Calculated properties

With DFT (PBEsol), we obtain for Ge substituting for O in rutile TiO2 [P42/mnm] (1 in 32) (remark: doubtful: two programs disagree under PBEsol) a net spin moment of the cell of 3.963 μB and a largest spin moment on one atom of 0.287 μB.
With DFT (PBEsol), we obtain for V substituting for Mo in Sr2CaMoO6 [P21/c] (1 in 4) a net spin moment of the cell of 1 μB and a largest spin moment on one atom of 0.196 μB.
With AM05, we obtain for a neutral Sc vacancy (site 1 of 5) in Y3Sc5N8 [Pm] (32-atom cell) (remark: doubtful: the moment doesn't fit the electron count, so bands are partly filled on this k-mesh) a net spin moment of the cell of 1.181 μB and a largest spin moment on one atom of 0.293 μB.
Calculations on a Cd-on-Ga substitution (site 2 of 2) in Ga4InTe7 [Pmn21, no. 31] (on 1 of 8 sublattice sites) with DFT (r2SCAN) yield a net spin moment of the cell of 1 μB and a largest spin moment on one atom of 0.227 μB.
Calculations on a N-on-S substitution in Cu2Rb2STe [Amm2, no. 38] (on 1 of 6 sublattice sites) with r²SCAN+D3(BJ)-ATM yield a net spin moment of the cell of 1 μB and a largest spin moment on one atom of 0.496 μB.
With r²SCAN+D3(BJ)-ATM, we obtain for a Ru-on-Cd substitution in CdTe (on 1 of 16 sublattice sites) a net spin moment of the cell of 2 μB and a largest spin moment on one atom of 1.496 μB.
Calculations on a neutral Mg vacancy in MgY2GeO6 [R-3] (40-atom cell) with SOGGA yield a net spin moment of the cell of 2 μB and a largest spin moment on one atom of 0.152 μB.
With DFT (r2SCAN), we obtain for a neutral Sb vacancy defect (site 1 of 2) in B7P4AsSb2 [Cm, no. 8] (28-site supercell) a net spin moment of the cell of 1 μB and a largest spin moment on one atom of 0.282 μB.
With HLE17, we obtain for a neutral N vacancy defect (next to 4 In) in ordered In0.5Al0.5N [R3m, no. 160] (32-site supercell) (remark: doubtful: the moment doesn't fit the electron count, so bands are partly filled on this k-mesh) a net spin moment of the cell of 0.617 μB and a largest spin moment on one atom of 0.147 μB.
Calculations on a Cu-on-Ti substitution in ilmenite-type TiMgO3 (25% Cu doping) with LDA+U yield a net spin moment of the cell of 1 μB and a largest spin moment on one atom of 0.640 μB.
Calculations on a Ge-on-O substitution (4-fold site) in perovskite TiYO3 (on 1 of 24 sublattice sites) with HLE16 yield a net spin moment of the cell of 6.002 μB and a largest spin moment on one atom of 0.951 μB.
With r²SCAN+rVV10, we obtain for a neutral K-on-Sr antisite in KSrBrI2 [Cmcm] (30-atom cell) a net spin moment of the cell of 1 μB and a largest spin moment on one atom of 0.176 μB.
Calculations on neutral interstitial O in Sr2BaO [Fd-3m, no. 227] (32-site supercell) with MS1 (remark: doubtful: the moment doesn't fit the electron count, so bands are partly filled on this k-mesh) yield a net spin moment of the cell of 6.5 μB and a largest spin moment on one atom of 0.077 μB.
With r²SCAN0, we obtain for a neutral Zn vacancy defect (site 1 of 2) in ZnHgCdSe3 [P1, no. 1] (24-site supercell) (remark: doubtful) a net spin moment of the cell of 0.500 μB and a largest spin moment on one atom of 0.145 μB.
Calculations on a Sb-on-Si substitution in wurtzite-stannite CdCu2SiS4 (on 1 of 4 sublattice sites) with r²SCAN+D3(BJ) yield a net spin moment of the cell of 1 μB and a largest spin moment on one atom of 0.181 μB.
With DFT (PBEsol), we obtain for a Pb-on-Ni substitution in trirutile Ta2NiO6 (on 1 of 4 sublattice sites) a net spin moment of the cell of 6 μB and a largest spin moment on one atom of 1.571 μB.
Calculations on a neutral Sc vacancy (site 1 of 2) in Y4Sc3InN8 [P2/m] (32-atom cell) with r²SCAN+D3(BJ) yield a net spin moment of the cell of 2.961 μB and a largest spin moment on one atom of 0.386 μB.
With DFT (r2SCAN), we obtain for H4Mn2P2SO9 [P1, no. 1] (intermediate pair configuration) (remark: not the ground state) a net spin moment of the cell of 16 μB and a largest spin moment on one atom of 3.729 μB.
With r²SCAN+rVV10, we obtain for an Al-on-vanadium substitution in wakefieldite (VYO4) (on 1 of 6 sublattice sites) a net spin moment of the cell of 2 μB and a largest spin moment on one atom of 0.374 μB.
Calculations on neutral interstitial O in AgKCO3 [Pcca, no. 54] (24-site supercell) with DFT (r2SCAN) yield a net spin moment of the cell of 2 μB and a largest spin moment on one atom of 0.728 μB.
With DFT (r2SCAN), we obtain for the neutral H interstitial in CdAg3KC6N6 [P312, no. 149] (34-site supercell) (remark: doubtful: it relaxed to a cell whose proportions differ from the given one's by over 8%) a net spin moment of the cell of 1 μB and a largest spin moment on one atom of 0.230 μB.
Calculations on a Ti-on-vanadium substitution in VK3O8 [I-42m, no. 121] (on 1 of 4 sublattice sites) with PBEsol+U yield a net spin moment of the cell of 0.997 μB and a largest spin moment on one atom of 0.128 μB.
With r²SCAN+D3(BJ), we obtain for a neutral Sc vacancy defect (6-fold site) in Sc4MgCaO8 [R3m, no. 160] (28-site supercell) a net spin moment of the cell of 3 μB and a largest spin moment on one atom of 0.750 μB.
Calculations on Cr substituting for Ti (site 1 of 2) in hexagonal BaTiO3 [P63/mmc] (1 in 6) with DFT (r2SCAN) yield a net spin moment of the cell of 2.002 μB and a largest spin moment on one atom of 2.108 μB.